DFT results

the reaction CH3C(CH3)NCCH3* → CH3C(CH3)N* + CH3C* on Al-terminated NiAl(100) by harmonic transition-state theory on r2SCAN+rVV10//rev-vdW-DF2 (remark: the same calculation in rev-vdW-DF2 missed its lab check on barriers; a structure isn't fully relaxed) => log10 k_fwd (s⁻¹) at 200 °C 9.0, log10 k_fwd (s⁻¹) at 300 °C 10.0, log10 k_fwd (s⁻¹) at 400 °C 10.7, lg(k_rev/s⁻¹) at 300 °C, site-normalised, unit coverages -2.6
low-density a-InGaZnO4 (ρ = 4.75 g/cm³), Ga atom (bonded to 4 O; 3.88 Å from the defect) at an O vacancy with one H 4.1 Å away (charge +1; as H on metal; the missing O was bonded to 2 Ga and 1 Zn; the metals nearest to the vacant site are Zn at 2.0 Å, Ga at 2.5 Å, Ga at 3.3 Å, In at 3.6 Å and In at 3.7 Å) by r²SCAN (remark: not checked against measurements; a learned potential made the glass; includes a lasting rearrangement of the glass; without the cell's charged background, about 0.2 eV higher per unit of positive charge; with the core hole its sign may differ) => ΔE_B(Ga 1s, initial state) with respect to the pristine-film Ga average 0.18 eV, Ga 1s binding energy shift in the initial-state approximation, relative to the same atom without the defect 0.02 eV
monoclinic HfO2 (P21/c), Mg–vacancy complex (Mg_Hf–V_O), on the O site with 3 Hf neighbours at a mean 2.08 Å, net spin 0 μB at charge +2 and 1 μB at charge +1 by HISS (remark: one charge is never the lowest (negative U); the carrier changes its orbital on the way; one vibration describes it poorly; from an extrapolated curve; such barriers missed their lab check, and real ones can be far lower) => classical electron-capture energy barrier from the crossing of the configuration-coordinate curves, initial charge +2 0.00 eV, Marcus electron-capture barrier, q = +2 0.05 eV
a-GaZnO (Ga:Zn = 1:2), O atom (bonded to 1 Ga and 2 Zn at 1.83 to 1.96 Å), defect-free, quenched sample 3 by HSE06 on r2SCAN geometries (remark: such values missed their lab check; a learned potential made the glass) => ¹⁷O NMR quadrupolar coupling parameter C_Q 4.55 MHz
InF3 bulk (R-3c), etch reaction InF3(s) + 3 Hdmae(g) → In(dmae)3(g) + 3 HF(g) (dmae = 2-dimethylaminoethoxide) by RPBE//r2SCAN+rVV10 (remark: only r2SCAN+rVV10 has a lab check's verdict) => overall reaction energy per atom removed 2.55 eV
pre-reactive complex for the protonolysis reaction VCl4 + H2O2 → V(OOH)Cl3 + HCl in the gas phase, doublet by ωB97M-V//ωB97X-D3(BJ) (remark: not checked against measurements) => enthalpy at 298 K with respect to the infinitely separated reactants -34.3 kJ/mol
FE Hf0.5Zr0.5O2(111) (Pca2_1) between (111)-oriented rhodium plates with no voltage across them, 6 cation planes thick, ordered alloy, fcc Rh strained to fit the film, abrupt single-domain model, polarization counted from cubic fluorite, with 1/2 O added for each outermost cation at its top interface, polarized away from the top interface by LDA on r2SCAN+rVV10 geometries (remark: not checked against measurements) => Δ(E_CBM − E_F) at the top interface relative to the stoichiometric termination 0.51 eV
HfZrO4 (Pc), Al on Hf's site next to Al on Zr's site, polar orthorhombic phase, Hf and Zr in alternate (001) planes, charge -1, spin 1/2, about C1 symmetry, nucleus: Zr with 7 O at 2.01 to 2.40 Å, 2.4 Å from the atom with the most spin by HSE (remark: this charge is never the stable one; the isotropic part is numerically unsure by about 3 MHz; the isotropic part lacks core polarization) => isotropic ⁹¹Zr HFCC 5.65 MHz
beta-Ga2O3 (C2/m), Ca-on-Ga substitution (Ca_Ga), charge +1, spin 1, on the Ga site with 6 O at a mean 2.00 Å, about C1 symmetry, nucleus: Ga with 4 O at 1.81 to 1.88 Å, 4.99 Å from the atom with the most spin by r2SCAN on HSE06 geometries => C_Q(⁶⁹Ga) 31.6 MHz, net unpaired spin inside the atomic Voronoi polyhedron -0.004 electrons
amorphous Ta45C30N25, melt-quenched by r2SCAN on PBEsol geometries (remark: some light atoms bonded to each other; a learned potential made the glass) => density of states at the Fermi energy N(E_F) 0.28 states/(eV atom)
a-InZnO (In:Zn = 5:1), O atom (bonded to 3 In; 2.35 Å from the defect) at interstitial H (charge +1; as a hydroxyl; nearest metals Zn at 2.3 Å, In at 2.4 Å, In at 2.4 Å, In at 2.6 Å and In at 3.7 Å) by r²SCAN (remark: such values missed their lab check; a learned potential made the glass) => ¹⁷O NMR quadrupolar coupling parameter C_Q 4.47 MHz, asymmetry η_Q of the quadrupole coupling tensor 0.37
the reaction Ti(CH3CH(CH3)O)* → Ti* + CH3CH(CH3)O* on Si/Ti-terminated Ti5Si3(0001) by RPBE//rev-vdW-DF2 (remark: the program warned about an electronic state) => E_a from the adsorbed reactant 0.81 eV
oxidation of the Ge–Ge bond in the Ge model cluster GeH2(GeH3)-GeH3 by aqueous H2O2, 3 further explicit waters, etchant at 1 mol/L, one-step oxidation by ωB97M-V/SMD//B3LYP-D4 (remark: this method missed its lab check) => electronic energy of the transition state relative to the separated reactants (2 Ge-O bonds form, Ge-Ge breaks and O-O breaks) 123.5 kJ/mol
amorphous In-Ga-Zn oxide (In:Ga:Zn = 2:3:1), metal with a share of the trapped electrons at interstitial H (charge -1; with two electrons trapped on metals) by r2SCAN ΔSCF (remark: not checked against measurements; a learned potential made the glass; without the cell's charged background, about 0.2 eV higher per unit of positive charge; some sites may ionize in a larger cell; some sites aren't minima in HSE06; most sites include a lasting rearrangement of the glass; most sites are probably less stable than at charge +1) => Ga 2p XPS binding-energy shift from the element's average in the defect-free film (mean over 20 Ga-occupied sites) -0.53 eV, lower end of the range of Ga 2p binding-energy shifts ΔE_b at 20 Ga sites (zero at the Ga mean of the film without defects) -0.96 eV, highest Ga 2p core-level shift among 20 Ga sites, relative to the mean Ga 2p binding energy of the defect-free film 0.11 eV
dissociation of adsorbed HCOOH into adsorbed HCOO and H on Ru(10-15) at an EtCp precoverage of 1.8 nm⁻², 1.69 nm² cell by optB88-vdW//rev-vdW-DF2 (remark: the same calculation in rev-vdW-DF2 missed its lab check on clean surfaces' barriers; an adsorbed state may be short-lived) => E_a from the adsorbed reactant 0.42 eV
gallium nitride (GaN), Ca–vacancy complex (Ca_Ga–V_N), charge +2, atom: N with 3 Ga at 1.90 Å and 1 Ca at 2.22 Å, 2.2 Å from the defect by PBEsol ΔSCF on r2SCAN geometries (remark: such values missed their lab check) => N 1s core-level shift (CLS) referenced to the ideal bulk crystal -0.21 eV